* orthorhombic Ta10Ge5Si (#22), neutral Ta vacancy (V_{Ta}) (11-fold site), 32-atom supercell: HSE06 density of states within about 0.4 eV of the Fermi level 0.265 states/eV per atom
* NiAgAl3 (P3m1), neutral Ag vacancy, 45-atom cell: r²SCAN+rVV10 density of states within about 0.4 eV of the Fermi level 0.209 states/eV per atom
* tetragonal Mg3Y2 (110) (#123), 7.9 Å thin film: r2SCAN mean distance to the nearest neighbour 3.205 Å, distance between the film's outermost nuclei 5.379 Å, shortest distance between two atoms 3.110 Å
* monoclinic ZrNbSn2S8 (#6), In substituting for Sn (In_{Sn}) (site 2 of 2), 1 out of 8: LDA (remark: doubtful: it includes the strain energy of another functional's geometry) substitution energy -0.06 eV
* Ba2NiP (R3m): PBEsol lattice constant a 4.090 Å, lattice constant c 25.65 Å, density 4.884 g/cm³, mean distance to the nearest neighbour 2.752 Å, shortest distance between two atoms 2.362 Å
* tetragonal CaZrIr2 (#123), neutral Ca-on-Zr antisite defect (Ca_{Zr}), pure-element reservoirs, 32-atom supercell: PET-OMat-S (machine-learned potential) formation energy 2.14 eV
* monoclinic YSc3Al2N6 (#8), O substituting for N (O_{N}) (next to 1 Al and 5 Sc), 8.33% O-doped: HSE06 calculated widest gap near the Fermi level 1.624 eV, calculated gap between filled and empty levels 0.000 eV
* tetragonal Y4Ge2N (#139), Sn substituting for Ge (Sn_{Ge}), 1 out of 10: TM density of states within about 0.4 eV of the Fermi level 0.624 states/eV per atom